Simulation summary

With GGA-PBE, we obtain for Ti4PtAl7 (Pmmm) a formation energy of -0.53 eV/atom.

Calculations on PdCu2AuSn2 (I4mm) with LDA yield a formation energy of -0.21 eV/atom.

Calculations on Nb4AsP3 (C2) with PET-MAD-S 1.6 (machine-learned potential) yield a formation energy of -1.02 eV/atom.

Calculations on Ni4GeSi3 (Pm) with r²SCAN (remark: doubtful: it includes the strain energy of another functional's geometry) yield a formation energy of -0.41 eV/atom.